Computed values

| compound | symmetry | system | method | remark | result |
|---|---|---|---|---|---|
| Rb2MgSiTe4 | I-42m | - | BLYP | - | bulk modulus B0 13 GPa |
| Pb2TiF8 | C2/m | - | rVV10 | - | atomic volume 16.2 A^3/atom |
| ZrMoN (zirconium molybdenum nitride) | P4/nmm | uniaxially strained by -1% along [110] | PBEsol | - | density of states within about 0.2 eV of the Fermi energy 0.421 states/eV per atom; isotropically averaged Drude plasma energy 5.172 eV; mean ρ0 × λ over crystal directions 11.57 10⁻¹⁶ Ω m²; total energy per atom referenced to zero strain 2.002 meV/atom; σ (uniaxial, tension positive) -4.894 GPa |
| Al3N2P | P3m1 | under +4.5% shear between [0001] and [11-20] | PBEsol | - | lowest q = 0 optical phonon frequency ν_opt (minus sign if imaginary) 58.58 cm-1 |
| intermetallic MgNi2Zn3 | P6/mmm | in the MgPd2Zn3 lattice | PBEsol+DMFT | - | largest lasting magnetic moment of any d shell in the paramagnetic regime 0.069 μB; maximum instantaneous local moment of a d shell 0.918 μB; quasiparticle mass enhancement factor m*/mb 1.260 |
| VMo3N4 (vanadium molybdenum nitride) | P-3m1 | - | PBEsol | - | lowest q = 0 optical phonon frequency ν_opt (minus sign if imaginary) 133.9 cm-1; 300 K lattice-scattering resistivity in the basal plane 16.37 uOhm cm; ρph(300 K) along c 52.81 uOhm cm; λ 0.708; conduction-electron mean free path at 300 K 4.087 nm |
| Hg2SiSe3S | P1 | - | PBEsol+D3(BJ) | - | hole effective mass (harmonic mean over directions) 0.693 mₑ |
| Hg5Se4Te | R3m | -1.2% uniaxial strain along [0001] | r²SCAN+D3(BJ)-ATM | - | calculated band-gap energy 0.00 eV |
| In2Ga2P3Sb | R3m | in the In2Ga2As3Sb lattice | r2SCAN | without LO-TO splitting | maximum zone-center phonon frequency (no LO-TO splitting) 324 cm-1 |
| WIr | P4/mmm | - | LDA | - | formation energy -0.30 eV/atom |
| CuPt4 | I4/m | - | MACE-MPA-0 (machine-learned potential) | - | formation energy -0.07 eV/atom |
| Sn3As2SeS5 | P1 | +0.5% biaxial strain parallel to (010) | PET-OMAD-S (machine-learned potential) | - | lowest q = 0 optical phonon frequency ν_opt (minus sign if imaginary) 44.40 cm-1 |